Computed values

| crystal | space group | case | theory | static dielectric constant | experiment |
|---|---|---|---|---|---|
| Ba2ZrSnO6 | P4/mmm | (001)-plane biaxial strain: -2.4% | GGA-PBEsol | 35.5 | - |
| K2ClBr | R-3m | +1% biaxial strain in the (0001) plane, other dimensions held | GGA-PBEsol | 5.5 | - |
| In2GaAl3N6 | P3m1 | - | r²SCAN | 9.9 | - |
| wurtzite ZnS | P63mc | - | RPBE+U | 9.0 | ZnS (phase not stated): static permittivity 8.7 (polycrystal, static (0 Hz)) |